Calculated properties

* CCHCHCHC* dissociation to CCHCHCC* + H* on the (110) face of Al-terminated D0₂₃ (ZrAl3-type) ZrAl3: harmonic transition-state theory on optB88-vdW//rev-vdW-DF2 (remark: the same calculation in rev-vdW-DF2 missed its lab check on barriers) log10 of the forward rate constant in s⁻¹ (200 °C) 3.3, log10 of the forward rate constant in s⁻¹ (300 °C) 5.0, log10 of the forward rate constant in s⁻¹ (400 °C) 6.2, log10 of the backward rate constant in s⁻¹ (300 °C, per site at unit coverages) 5.3
* ZrC (zirconium(IV) carbide) (space group Fm-3m), vacancy-assisted germanium migration, on Zr's site, paired with a vacancy of Zr: RPBE on r2SCAN geometries (remark: not checked against measurements) solute-vacancy binding energy (positive if they attract) 2.86 eV
* the reaction NiCp(NO)* → Ni(NO)* + (Cp)* on Al-terminated NiAl(100): RPBE//rev-vdW-DF2 (remark: this method puts whole depositions too far uphill; an adsorbate's ring lies on the surface, and has nearly left its metal) reaction energy (each species adsorbed separately) -0.78 eV
* baddeleyite-type hafnium(IV) oxide, Y_{Hf}-S_{O} pair, charge -1, on the O site with 3 Hf at 2.04 to 2.14 Å, atom: Hf with 6 O at 2.05 to 2.28 Å and 1 S at 2.38 Å, 2.4 Å from the defect: HSE06 ΔSCF on r2SCAN geometries (remark: such values missed their lab check, which had only other elements; the frozen core may make Hf's shifts 10 to 20% too large) core-level Hf 4f binding-energy shift (relative to the perfect crystal) -0.48 eV
* H loss from SiH3CH3* to give SiH2CH3* and H* on the Si-terminated (112) facet of tetragonal-phase WSi2 already carrying 16.9 F adatoms per nm², 1.24 nm² cell: harmonic transition-state theory on optB88-vdW//rev-vdW-DF2 (remark: the same calculation in rev-vdW-DF2 missed its lab check on clean surfaces' barriers; the layer has a lower arrangement that the search missed; the surface itself rearranges; counts from the reactant's rearranged layer; the top may be too high, as its layer is in a higher form than the reactant's; may include a further rebuilding of the surface) log10 of the reaction probability per collision from the gas (300 °C, if the layer doesn't block it) -16.4
* β-Si3N4(0001) with 6.0 NH2 and 6.0 NH per nm², etch step (*N)2(*NH)SiCl + HCl(g) → (*N)(*NH)SiCl2 + *NH (HCl breaking the Si-N back bond (to *N)), 1.50 nm² cell: r2SCAN+rVV10 (remark: a proton is already shared or passed in the adsorbed state) zero-point correction to the adsorption energy before reaction 0.14 eV
* alpha-quartz silicon(IV) oxide (space group P3_221), Sn_{Si}-Mg_{Si} pair, charge -1, spin 1/2, about C1 symmetry, nucleus: O with 1 Sn at 1.93 Å and 1 Mg at 2.01 Å, with the most spin: DFT-HSE06 (remark: HSE06, which gave the structure, may spread the hole too far) isotropic ¹⁷O hyperfine coupling a -55.9 MHz, axial ¹⁷O hyperfine coupling b (A∥ = a + 2b) -97.2 MHz, quadrupole coupling eQVzz/h of ¹⁷O 10.0 MHz, field-gradient asymmetry η 0.71, net spin on the atom (in its Voronoi cell) 0.640 electrons, net s spin on the atom (in its PAW sphere) 0.011 electrons
* amorphous mixed oxide of indium, gallium and zinc in the atomic proportions 2:3:1, O atom (bonded to 2 Ga and 1 Zn; 3.24 Å from the defect) at an O vacancy holding one H (charge +1; as H on metal; the missing O was bonded to 2 In and 1 Ga; nearest metals Ga at 1.9 Å, In at 1.9 Å, In at 2.5 Å, Ga at 2.9 Å and Zn at 3.0 Å): DFT-r2SCAN (remark: such values missed their lab check; a learned potential made the glass) quadrupole coupling C_Q of ¹⁷O 5.72 MHz, field-gradient asymmetry η 0.39
* amorphous In-Ga-Zn oxide (In:Ga:Zn = 10:1:1), O atom (bonded to 2 In and 1 Ga; 2.53 Å from the defect) at an O vacancy holding two H (charge 0; as two H on metals; the missing O was bonded to 2 Ga and 1 Zn; nearest metals Ga at 1.6 Å, Ga at 2.1 Å, Zn at 2.1 Å, Ga at 3.2 Å and In at 3.5 Å): HSE06 on r2SCAN geometries (remark: such values missed their lab check; a learned potential made the glass; includes a lasting rearrangement of the glass) quadrupole coupling C_Q of ¹⁷O 5.57 MHz
* reaction Si2H6* → 2 SiH3* on Ru/Si-terminated CsCl-type RuSi(110) precovered with 3.1 PF3 per nm², 0.97 nm² cell: harmonic transition-state theory on optB88-vdW//rev-vdW-DF2 (remark: the same calculation in rev-vdW-DF2 missed its lab check on clean surfaces' barriers; an adsorbate has partly split; it may split as it lands; the barrier may be too low, as DFT didn't follow the whole path) log10 of the forward rate constant in s⁻¹ (200 °C) 2.6, log10 of the forward rate constant in s⁻¹ (300 °C) 4.4, log10 of the forward rate constant in s⁻¹ (400 °C) 5.6
* Si0.5Ge0.5(100)-(2×1) with one H per dimer atom, etch step H2O2(g) → H2O (near the surface, with no covalent bond to it) + O (on the site's own Ge and its neighbour Si), with the surface's Ge-Si (the named bond) parted (the first reaction of H2O2 near the Ge-Si dimer bond of (*Si)2(*SiH)GeH), near the site: one Si atom starts bonded to H at 1.49, Ge at 2.38, Ge at 2.39, Ge at 2.44 Å, 1.22 nm² cell: r2SCAN+rVV10 (remark: one random arrangement of the alloy) O-O distance at the transition state (a bond that the reaction breaks) 1.71 Å, lower bound on the transition state's imaginary frequency 373 cm-1
* amorphous InGaZnO4 quenched at 3 K/ps, O atom (neighbours Zn at 2.03 Å (which has 5 O), In at 2.11 Å (5 O), In at 2.19 Å (6 O), Zn at 2.21 Å (5 O)), defect-free, quenched sample 5, 1 eV broadening, energy scale calibrated to ZnO's measured peak: r2SCAN with half a core hole (remark: not checked against measurements; a learned potential made the glass) peak cross-section of the O K-edge absorption (1st of 3 peaks) 1.02 Mb, peak cross-section of the O K-edge absorption (2nd of 3 peaks) 1.12 Mb, peak cross-section of the O K-edge absorption (3rd of 3 peaks) 0.39 Mb
* AlN(0001), with OH on three in four of the top Al atoms and H2O on the rest, surface O atom (bonded to H and Al, and to Hf of the adsorbate; donating an H bond to O; 0.1 Å above the adsorbate-free surface's top heavy atom) beside reacted Hf(NMe2)4 (turned into C8H26HfN4 (with H2 from the slab, on O)), coverage 1.00 per nm²: r2SCAN on r2SCAN+rVV10 geometries (remark: the slab has an unscreened polarization field; the surface is metastable, as it has a lower form; other products may be lower) Bader charge of O (ground state) -1.47 e, Bader charge of O (with the core hole, counting its charge) -0.89 e
* GeO2 in non-crystalline form, reaction Ge-O + HBr → Ge-Br + H-O of one molecule with one Ge-O bond, at one 1.74 Å bond picked for a low transition state, with the attacked Ge bonded to 4 O, and the leaving O to 2 Ge at an angle of 131° to the bond, at the transition state: r2SCAN+rVV10 (remark: a learned potential made the glass; the attacked bond doesn't fully break; a higher saddle may lie on the way) distance from the attacked Ge to the leaving O 1.80 Å, distance from the attacked Ge to the molecule's Br 3.25 Å, distance from the molecule's Br to the transferred H 1.69 Å, distance from the leaving O to the transferred H 1.22 Å
* near-interface O vacancy in SiO2/Si(001), 5.9 Å into the amorphous SiO2 from interface 1, total charge 0, reaction: Si-Si + a free H atom → Si• + H-Si, or a bridge of H: RPBE (remark: one path at one site in one model; more than one step, with one saddle converged; not checked against measurements) reverse barrier 1.06 eV
* Ru (elemental ruthenium) (space group Fm-3m), in shear on (110) along [1-10], other stresses relaxed: DFT-PBEsol true shear stress (at 1.4% shear strain) 1.80 GPa, true shear stress (at 3.5% shear strain) 4.55 GPa, true shear stress (at 7% shear strain) 9.65 GPa, true shear stress (at 10.5% shear strain) 15.1 GPa